Computed values

At the r²SCAN + transition-state theory level, H interstitial in amorphous In-Ga-Zn-O (In:Ga:Zn = 2:1:1) (independent structural model 5 with 171 atoms) (remark: a learned potential made the glass; the activation energy is too high, to judge by measurements) shows a common logarithm of the defect's diffusion coefficient in cm² s⁻¹, charge state +1, 100 °C of -21.9, a common logarithm of the defect's diffusion coefficient in cm² s⁻¹, charge state +1, 200 °C of -17.5, a common logarithm of the defect's diffusion coefficient in cm² s⁻¹, charge state +1, 300 °C of -14.7 and a common logarithm of the defect's diffusion coefficient in cm² s⁻¹, charge state +1, 400 °C of -12.7.

According to transition-state theory on rev-vdW-DF2//r²SCAN+rVV10, the reaction Mo(C6H6)2 → C12H11Mo* + H* (by C-H scission) on bare (001) face of TiSi<sub>2</sub> in the C54 structure (Strukturbericht notation) (A = 1.57 nm², P = 10 Pa) (remark: this method missed its lab check on sticking probabilities; a lower, reacted state exists; a structure isn't fully relaxed; the saddle may be that of another motion; the slab has a lower form) has a log10 of the fraction of impinging molecules that react at 250 °C of -9.5.

At the r²SCAN+rVV10 level, the reaction O-[C3H9Si]* + RuCpEt(CO)2 → O-Ru(C5H5)(CO)2* + [C3H9Si]Et (RuCpEt(CO)2 = dicarbonyl(cyclopentadienyl)(ethyl)ruthenium) at a full inhibitor layer of (dimethylamino)trimethylsilane (bound by SiMe3(NMe2) + H* → SiC3H9* + C2H7N; 0.7 per nm²) on methylated amorphous SiO<sub>2</sub> with 2.8 × 10¹⁴ Si-CH<sub>3</sub>/cm² and 1.4 × 10¹⁴ OH/cm² (SiOCH model) (simulation cell cross-section 1.45 nm²) (remark: a spectator ligand has slipped on or left its metal; one patch of a glass that a learned potential made; the slab may have a lower form) shows a Bader net atomic charge of the reacting O at the saddle point of -1.61 e, a Bader net atomic charge of the reacting Si at the saddle point of 2.89 e, a Bader net atomic charge of the reacting Ru at the saddle point of 0.92 e and a Bader net atomic charge of the reacting C at the saddle point of -0.26 e.

At the PBE0-D3(BJ) level, gaseous [HfF4]2 shows a closest Hf-F separation between the central atom and its ligands of 1.884 angstrom, a maximum centre–ligand Hf–F bond distance of 2.187 angstrom, an IAO charge on the central Hf of 1.96 e, a Bader charge of the central Hf atom of 2.85 e and a d(M···M), M = central atom of 3.513 angstrom.

According to r²SCAN+rVV10, the reaction Si-CH3 + CH3OH → Si-OCH3 + CH4 of one molecule with one Si-CH3 bond in amorphous organosilicate dielectric (SiCOH) averaging 0.67 methyl groups per silicon atom (simulated as Si<sub>27</sub>C<sub>18</sub>O<sub>45</sub>H<sub>54</sub>) (single representative site before gas exposure, Si-C length 1.83 Å, attacked Si coordination 3 O + 1 C, leaving C coordination 3 H + 1 Si, angles at C of 108, 111 and 113 deg to the bond) (remark: the glass is a bond-switching model) has a Bader charge on the attacked Si atom of 3.15 e and a net Bader charge on the departing C of -0.78 e.

At the rev-vdW-DF2 on r²SCAN+rVV10 geometries level, single Re atom on freestanding monolayer h-BN with a tetravacancy (one N and its three nearest neighbours missing) (remark: the same calculation in r2SCAN+rVV10 missed its lab check) shows an energy at the global minimum site vs. adatom on the pristine sheet of -9.20 eV.

According to PBEsol ΔSCF on r²SCAN+rVV10 geometries, a surface Ru atom (bonded to O and 9 Ru, and to In of the adsorbate; 1.2 Å below the adsorbate-free surface's top heavy atom; one of 3 alike) beside reacted InCl3 (split into In (on Ru) and 3 × Cl (on Ru)) on Ru(0001), with a quarter layer of O in hcp hollows (2×2) (coverage 0.99 per nm²) (remark: its lab check passed, but had no case like this; other products may be lower) has a Ru 3d5/2 core-electron binding energy (CEBE) from E<sub>F</sub> on a scale anchored to one measured line of 280.01 eV and a Ru 3d5/2 binding energy shift relative to the substrate peak of 0.02 eV.

According to optB88-vdW//rev-vdW-DF2, an adlayer of OH on Ir(111) (1.03 nm² cell) (remark: lies above a mixture of thinner and denser layers in rev-vdW-DF2) has an average formation energy per adsorbate at a coverage of 5.8 nm⁻², relative to gas-phase H<sub>2</sub>O and H<sub>2</sub> of -0.07 eV, an average formation energy per adsorbate at a coverage of 7.8 nm⁻², relative to gas-phase H<sub>2</sub>O and H<sub>2</sub> of -0.04 eV, an average formation energy per adsorbate at a coverage of 11.6 nm⁻², relative to gas-phase H<sub>2</sub>O and H<sub>2</sub> of -0.07 eV and an average formation energy per adsorbate at a coverage of 13.6 nm⁻², relative to gas-phase H<sub>2</sub>O and H<sub>2</sub> of -0.08 eV.

According to r2SCAN, one extra Ru atom in organosilicate glass (SiCOH) with a 1:1 methyl:Si ratio (total charge 0, sample mean over the set of cells) (remark: the glass is a bond-switching model; a saddle is unconfirmed; an electronic state is unsure) has a Bader charge of ruthenium (Ru) at the saddle point of the diffusion hop of 0.24 e, a total magnetisation at the diffusion saddle point of 0.7 Bohr magnetons, a shortest interatomic distance to Ru at the migration transition state of 1.77 angstrom and a deformation energy of the glass at the diffusion transition state of 7.32 eV.

At the r²SCAN with HSE06 band edges + a polaron self-interaction correction level, an interstitial sodium atom (Na<sub>i</sub>) in Al<sub>7</sub>ScN<sub>8</sub> (space group Cm) (alloy with ordered site occupancies, growth conditions best suited to forming the defect, μ_Na − μ_Na(elemental) = 0 eV) (remark: a lower state may be missing; not checked against measurements) shows a defect formation energy at the valence band maximum (q = 0) of 5.36 eV.

At the HSE06 level, the carbon–boron complex (CSi–BSi) in β-Si<sub>3</sub>N<sub>4</sub> (charge 0, spin 1/2, about C1 symmetry, nucleus: N with 2 Si at 1.72 Å, with the most spin) shows a p contribution to the site's PAW-sphere spin magnetisation of 0.509 electrons.

According to scalar-relativistic r²SCAN, the Mn–Ge pair (neutral atoms, isolated) (lowest electronic state found, positive when Ge carries the partial positive charge) has a permanent dipole moment (PDM) at R = 0.6 Å of -1.38 D, a permanent dipole moment (PDM) at R = 0.7 Å of -1.32 D, a permanent dipole moment (PDM) at R = 0.8 Å of -0.56 D, a permanent dipole moment (PDM) at R = 0.9 Å of 0.10 D, a permanent dipole moment (PDM) at R = 1 Å of 0.04 D and a permanent dipole moment (PDM) at R = 1.1 Å of -1.20 D.

At the r²SCAN+rVV10//rev-vdW-DF2 level, (CH3)2NNH2 adsorbed on Cu(111) (remark: the same calculation in rev-vdW-DF2 missed its lab check on binding energies) shows a harmonic Gibbs free energy of adsorption at 10 Pa and 200 °C of 0.15 eV, a harmonic Gibbs free energy of adsorption at 10 Pa and 300 °C of 0.41 eV and a harmonic Gibbs free energy of adsorption at 10 Pa and 400 °C of 0.67 eV.

At the rev-vdW-DF2 level, V replacing S in isolated single-layer 2H-MoS<sub>2</sub> shows a stable charge state at midgap Fermi level of 0.00 e.

According to r²SCAN+rVV10, one N2 molecule in PSG with a cation fraction P/(P + Si) of 1/9 (model Si<sub>32</sub>P<sub>4</sub>O<sub>74</sub>) (static geometry at the minimum-energy site of one simulation cell, centre 3.13 Å from the closest atom of the guest-free glass, closest contact N···O = 3.08 Å) (remark: the glass is a bond-switching model) has a highest harmonic frequency of the guest (host atoms fixed) of 2490 1/cm, a harmonic wavenumber ν̃ of the 2nd highest guest mode in a rigid glass matrix of 110 1/cm, a 3rd largest harmonic wavenumber of the guest species with the host immobilized of 100 1/cm, a 4th largest harmonic wavenumber of the guest species with the host immobilized of 100 1/cm, a 5th largest harmonic wavenumber of the guest species with the host immobilized of 80 1/cm and a 6th largest harmonic wavenumber of the guest species with the host immobilized of 40 1/cm.

At the r²SCAN ΔSCF on r²SCAN+rVV10 geometries level, a surface Mo atom (bonded to 10 Mo, and to Si of the adsorbate; 0.1 Å below the adsorbate-free surface's top heavy atom) beside the adsorbed product of the step SiCl4 → SiCl3* + Cl* on bare Mo(110) (coverage 0.89 per nm²) (remark: its lab check passed, but had no case like this; the product may have lower forms) shows a Mo 3d5/2 core-electron binding energy (CEBE) from E<sub>F</sub> on a scale anchored to one measured line of 227.42 eV, a Mo 3d5/2 binding energy shift relative to the substrate peak of -0.48 eV, an initial-state component of the Mo 3d5/2 binding energy shift with respect to the substrate line of -0.47 eV and a Mo 3d5/2 XPS shift due to final-state effects, measured from the substrate's own peak of -0.01 eV.

According to r²SCAN ΔSCF on r²SCAN+rVV10 geometries, an O atom (bonded to H and C, and to Ru of the surface) of intact adsorbed iPrOH on bare RuAl(110) (coverage 1.00 per nm²) (remark: not checked against measurements) has a core-level O 1s binding-energy shift (relative to O bonded to H and C in gaseous iPrOH, after adding the adsorbate-free surface's work function) of -0.65 eV, an initial-state part of the O 1s shift (relative to O bonded to H and C in gaseous iPrOH, after adding the adsorbate-free surface's work function) of 2.30 eV and a final-state (screening) part of the O 1s shift (relative to O bonded to H and C in gaseous iPrOH, after adding the adsorbate-free surface's work function) of -2.95 eV.

According to scalar-relativistic r²SCAN, the Sb–Tl pair (neutral atoms, isolated) (for the lowest-energy unrestricted determinant found) (remark: spin-contaminated, so the true ground state's may differ) has a net unpaired electron count at an internuclear distance of 0.5 Å of 0.00.

According to harmonic transition-state theory on r²SCAN+rVV10//rev-vdW-DF2, the reaction Cu(CH3C(O)CHC(CH2)O)(P(CH3)3)* → Cu(P(CH3)3)* + CH3C(O)CHC(CH2)O* on Al-terminated θ-CuAl2(001) (remark: the same calculation in rev-vdW-DF2 missed its lab check on barriers; no saddle was found on the path; a reactant or product has no intact minimum) has a log10 of the reverse rate coefficient in s⁻¹ per surface site at 300 °C, for unit coverages of the reacting species of 1.3.

According to PBEsol, randomly distributed substitutional Ge on Si sites in MoSi<sub>2</sub> (space group I4/mmm) (3.2 defects per 100 lattice sites, i.e. 5% of the Si sublattice) has a g(E<sub>F</sub>), electronic density of states per atom at the Fermi level of 0.086 states/(eV atom).

At the ωB97M-V//ωB97X-D3(BJ) level, the gas-phase dissociation Rh(EtCp)2⁻ → Rh(EtCp) + EtCp⁻ (remark: not checked against measurements; a ground state's spin is unsure) shows a ΔE of dissociation at 0 K of 2.39 eV.

According to rev-vdW-DF2//r²SCAN+rVV10, the reaction O-H* + Ru(cymene)(chd) → O-Ru(chd)(cymene·H)* (Ru(cymene)(chd) = (1,3-cyclohexadiene)(p-cymene)ruthenium) on Cu<sub>2</sub>O(100) with a bridging OH density of 5.6 nm⁻², as a model of the native oxide on Cu (simulation cell cross-section 1.43 nm²) (remark: not checked against measurements) has an E(adsorbed products) − E(separated reactants) of 0.30 eV.

According to rev-vdW-DF2, the band of the Al-O stretch of OH bonded to two Al and Hf (mixed with the skeletal bend at Al bonded to six O; the higher in wavenumber of 2 such; one mode per cell) at the reacting site after the step O-H* + O-HfCl3* → (O)2HfCl2* + HCl (earlier: HfCl4 binds at O-H and loses Cl as HCl) on α-Al<sub>2</sub>O<sub>3</sub>(0001) (hydroxylated, bridging OH: 15.3 nm⁻²) (supercell cross-section 1.4 nm²) (remark: not checked against measurements; the product may have lower forms; less sure, as it couples to atoms that were held) has an infrared band strength per cell for out-of-plane polarisation of 11 km/mol.

According to LAK on r²SCAN geometries, an In atom (neighbours O at 2.05, 2.11, 2.13 and 2.19 Å; nearest metal Zn at 2.73 Å; 2.05 Å from the defect) at an O vacancy (charge +1; the missing O was bonded to 2 In and 2 Zn; nearest metals Zn at 2.0 Å, In at 2.0 Å, In at 2.1 Å, Zn at 2.2 Å and Zn at 3.1 Å) in amorphous oxide with a metal composition of In:Ga:Zn = 5:1:6 (remark: not checked against measurements; a learned potential made the glass; it may ionize in a larger cell; the isotropic part lacks core polarization; this form is never the stable one in HSE06) has an A<sub>iso</sub>(¹¹⁵In) of 1300 MHz, a ¹¹⁵In A-tensor principal value (smallest by absolute value) of 1242 MHz, a ¹¹⁵In A-tensor principal value (middle by absolute value) of 1249 MHz and a largest-magnitude principal value of the ¹¹⁵In hyperfine tensor of 1409 MHz.

At the r²SCAN+rVV10 level, the reaction S-H* + HfCl4 → S-HfCl3* + HCl (first ligand exchange) on Ge(100)-(2×1), with one SH and one H on each dimer, and every SH on the same side of the row (1.28 nm² cell) (remark: not checked against measurements) shows a binding energy before reaction (negative if bound) of -0.92 eV, an energy of the separated products relative to the separated reactants of 0.14 eV, a reaction energy from separated reactants to separated products, best site found of 0.06 eV, a reaction energy from separated reactants to adsorbed products, before desorption of -0.12 eV and an energy required to desorb the gaseous product of 0.26 eV.

According to scalar-relativistic CCSD(T), the Al–Ag pair (neutral atoms, isolated) (for the lowest-energy unrestricted determinant found) (remark: unlike r2SCAN's) has a net unpaired electron count at an internuclear distance of 1.3 Å of 0.00 and a net unpaired electron count at an internuclear distance of 1.4 Å of 0.00.

According to B2GP-PLYP-D3(BJ)//ωB97X-D3(BJ), the gas-phase dissociative ionization e⁻ + MoO2(NMe2) → MoO2⁺ + NMe2 + 2 e⁻ (remark: not checked against measurements; spin-contaminated) has a thermochemical onset at 0 K of 12.62 eV.

At the PBEsol level, polar orthorhombic (Pca21) Hf0.5Zr0.5O2 with La on 6.25% of the cation sites and compensating vacancies on 1.56% of the O sites ((001) film at 0% biaxial strain, one quasi-random Hf15Zr15La2O63 cell, single domain, axis 1 the long one and 3 along the polarization as counted from fluorite) (remark: not checked against measurements) shows a second-order elastic constant C11 of 343 GPa, a second-order elastic constant C22 of 352 GPa, a second-order elastic constant C33 of 353 GPa, a second-order elastic constant C23 of 122 GPa, a second-order elastic constant C13 of 111 GPa and a second-order elastic constant C12 of 137 GPa.

According to LDA on r²SCAN+rVV10 geometries, a thin-film Al<sub>0.67</sub>Sc<sub>0.33</sub>N(0001) capacitor (wurtzite phase, SrO-terminated SrNbO<sub>3</sub>(001) electrodes, short-circuited) (8 cation planes thick, ordered alloy with zigzag chains of the rarer cation, cubic perovskite SrNbO3 strained to fit the film, abrupt single-domain model) (remark: the same calculation in r2SCAN+rVV10 missed its lab check; an electrode reconstructed; carriers spilled into the film in r2SCAN+rVV10, so barriers and fields reflect a pinned band edge, not the interface; includes any change in the interface's bonding) has a Δφ<sub>Bn</sub> on switching P from pointing toward the electrode to pointing away from it of 2.09 eV.

At the rev-vdW-DF2 level, SiCl adsorption on Ru/Si-terminated CsCl-type RuSi(110) shows an adsorbate net charge from Bader charge analysis of 0.44 e, a Δφ on adsorption at 0.97 nm² per adsorbate of -0.07 eV and a highest harmonic vibrational frequency of the adsorbate of 591 1/cm.

At the r²SCAN+rVV10 level, N<sub>2</sub>H<sub>4</sub> at the CH<sub>3</sub>-terminated Si(111) surface, one CH<sub>3</sub> per topmost Si (undissociated, 0.87 molecules/nm²) shows a Q<sub>Bader</sub>(adsorbate), net of 0.00 e and a change in vacuum level on adsorption of -0.08 eV.

According to optB88-vdW//rev-vdW-DF2, BF3 adsorbed on Rh(111) (remark: the same calculation in rev-vdW-DF2 missed its lab check) has an adsorbate binding energy (negative = attractive) of -0.28 eV and a reaction energy to form it from the gases HF, BH<sub>3</sub> and H<sub>2</sub> of -4.51 eV.